Calculated properties

[HSE06-D3(BJ)//r2SCAN+rVV10] bare amorphous Al2O3, reaction Al(CF3COO)2* + CF3COOH(g) → Al(CF3COO)3* + H* (on O) at a top Al atom (originally bonded to 3 O), 1.11 nm² cell (remark: not checked against measurements; crowded by its periodic images; one patch of a glass that a learned potential made): reaction energy of the ligand's uptake = -1.73 eV